Computed values

Calculations on the (010) orthorhombic Cs₂LiSb surface [#63] (17.5 Å thick film) with SG4 yield an ionization potential of 2.15 eV. With LDA, we obtain for a neutral In-on-La antisite in tetragonal LaYInGa [#99] (32-atom host supercell) a near-Fermi-level density of states (DOS, window half-width ≈ 0.4 eV) of 0.624 states/eV per atom. Calculations on the neutral P vacancy in rhombohedral In₄Al₂P₃As₃ [#146] (24-atom host supercell) with r2SCAN yield a mean radial displacement of the defect's first coordination shell (positive outward) of -0.105 Å and a maximum displacement of a host atom from its unrelaxed position of 0.721 Å. With r2SCAN, we obtain for a Tl dopant on an In site (site 2 of 2) in hexagonal Zr₃In [#194] (1 in every 8 substituted) a lattice parameter a of 6.310 Å, a lattice parameter c of 10.37 Å, an average distance from the dopant site to its 12 nearest neighbors of 3.168 Å and a relative variation of the volume per atom of 0.057 %. With PBEsol, we obtain for rhombohedral ordered Sr₃.₅Ca₀.₅NiS₆ [#155] an atomic volume of 22.4 A^3/atom. Calculations on a Sb dopant on a Cu site in infinite-layer SrCuO₂ [#123] (25% Sb substitution) with r2SCAN yield a lattice parameter a of 4.000 Å, a lattice parameter c of 3.478 Å, an average distance from the dopant site to its 4 nearest neighbors of 2.062 Å and a relative variation of the volume per atom of 5.751 %. Calculations on Ge substituting for In (site 2 of 2) in monoclinic InVO4 [C2/m] (1 in 4) with DD-r2SCANH (remark: doubtful) yield a calculated maximum gap around the Fermi energy of 2.420 eV. Calculations on a Hf dopant on a Ti site in tetragonal Ti₂FePd₉ [#123] (1 in every 8 substituted) with r2SCAN yield a ΔE_sub of -0.82 eV.